Computed values

Li₄MgN₃H₃ [Imm2] was studied in r²SCAN, where its effective mass of electrons equals 0.46 m_0.
Within r²SCAN, Sc2PtAl [P4/mmm] is found to have an imaginary dielectric function ε2 (interband only) at 0.5 eV of 41, an imaginary dielectric function ε2 (interband only) at 0.75 eV of 29, an imaginary dielectric function ε2 (interband only) at 1 eV of 29, an imaginary dielectric function ε2 (interband only) at 1.25 eV of 31, an imaginary dielectric function ε2 (interband only) at 1.5 eV of 25 and an imaginary dielectric function ε2 (interband only) at 2 eV of 18.
Within r²SCAN, MnRh₅Zn₂ [I4/mmm] is found to have a free-carrier plasma frequency of 3.15 eV, a Fermi velocity vF (rms) of 2.47 ×10⁵ m/s, a bulk resistivity × electron mean free path of 13.8 ×10⁻¹⁶ Ω m², a min. plasma freq. of 3.00 eV, an ωp,max of 3.22 eV and a resistivity × MFP along the best axis of 13.4 ×10⁻¹⁶ Ω m².
Within r2SCAN+rVV10, Cs₄Fe₂S₅ [P-1] is found to have an E_above_hull of 0.0 meV atom⁻¹, a cohesive energy Ec of 3.76 eV atom⁻¹ and a mass per unit volume of 3.88 g/cm³.
CaCoIrP₂ [I-4m2] was studied in r²SCAN, where its ΔHf equals -0.86 eV atom⁻¹.
Within r²SCAN, Sr₂Cu₄AlSi [P-3m1] is found to have a ρλ figure of merit along the worst transport axis of 50.4 ×10⁻¹⁶ Ω m².
Ti₂FeNi₉ [P4/mmm] was studied in r²SCAN, where its magnetization equals 0.47 T and its spin polarization at the Fermi level equals -67 %.
CaAuSn [Pnma] was studied in r²SCAN, where its Ca 3d partial density of states at the Fermi level per eV per Ca atom equals 0.25, its Au 5d partial density of states at the Fermi level per eV per Au atom equals 0.073, its Sn 5s partial density of states at the Fermi level per eV per Sn atom equals 0.023 and its Sn 5p partial density of states at the Fermi level per eV per Sn atom equals 0.41.
Within r²SCAN, PbFCl-type neodymium oxychloride is found to have a conduction-band effective mass parallel to the ab plane of 0.46 m_0 and an electron m* (∥ c) of 0.71 m_0.
Within r2SCAN+rVV10, Cs₂Ce₂NpS₆ [C2/m] is found to have a density of states effective mass for electrons of 14 m_0, an effective density of states in the conduction band at 300 K of 1.3e+21 cm^-3, an energy separation to the next conduction band of the same spin of 0.00 eV, an energy separation to the opposite-spin conduction band minimum of 0.70 eV, an effective mass (holes) of 30 m_0 and a m*_DOS,h of 10 m_0.
Rb₂Pu₂ZrTe₆ [C2/m] was studied in r2SCAN+rVV10, where its max. atomic-sphere spin moment ms equals 4.95 μ_B.
Within r²SCAN, Li₃Rh₃GeO₈ [R-3m] is found to have a per-atom electron population of the occupied Rh(4d) states of 7.3, a centroid of the occupied Rh 4d PDOS (E_VBM = 0) of -2.33 eV, a per-atom electron population of the occupied Ge(4s) states of 0.7, a centroid of the occupied Ge 4s PDOS (E_VBM = 0) of -8.16 eV, a per-atom electron population of the occupied Ge(4p) states of 0.9 and a centroid of the occupied Ge 4p PDOS (E_VBM = 0) of -6.20 eV.
Zr₆CoIn₂ [P-62m] was studied in r²SCAN, where its free-carrier plasma frequency equals 3.31 eV, its Fermi velocity vF (rms) equals 3.30 ×10⁵ m/s, its bulk resistivity × electron mean free path equals 16.5 ×10⁻¹⁶ Ω m², its min. plasma freq. equals 1.76 eV, its ωp,max equals 5.17 eV and its resistivity × MFP along the best axis equals 7.56 ×10⁻¹⁶ Ω m².
Within r2SCAN+rVV10, KLuBeTe₃ [Cmcm] is found to have a Be–Te nearest-neighbor distance of 2.46 Å, a Lu–Te nearest-neighbor distance of 2.99 Å and a K–Te nearest-neighbor distance of 3.51 Å.
Within r²SCAN, V₅GaSi₂ [I4/mcm] is found to have an average Bader charge of V of 0.73 e, an average Bader charge of Ga of -1.13 e and an average Bader charge of Si of -1.25 e.
iron(II) titanate (FeTiO₃) [Cc] was studied in r2SCAN+U, where its average Bader charge of Fe equals 1.49 e, its average Bader charge of Ti equals 2.36 e and its average Bader charge of O equals -1.28 e.